DFT results

## Mn8CN (Fm-3m, #225)
DFT (r2SCAN) results
remark: without LO-TO splitting
maximum zone-center phonon frequency (no LO-TO splitting): 552 cm⁻¹

## ThCr2Si2-type Ni2LaAs2, +1.5% biaxial strain parallel to (001), zero out-of-plane strain
hybrid DFT (HSE06) results
near-Fermi-level density of states (DOS, window half-width ≈ 0.2 eV): 0.312 states/eV per atom
total energy per atom referenced to zero strain: 6.219 meV/atom
half-trace of the in-plane stress tensor (compression negative): 3.893 GPa